DFT results

| compound | symmetry | case | method | result |
|---|---|---|---|---|
| CdZn3S4 | P-43m | lattice parameters set to CdZn3Se4 values | PBEsol | shear modulus (Hill average) 27.22 GPa; Young's modulus (Hill average) 65.12 GPa; elastic constant C11 61.53 GPa; elastic constant C12 22.81 GPa; elastic constant C44 34.21 GPa |
| VAl3O6 | R3 | (0001)-plane biaxial strain: -3%, cell clamped out of plane | PBEsol | net magnetic moment 0.20 μB/atom |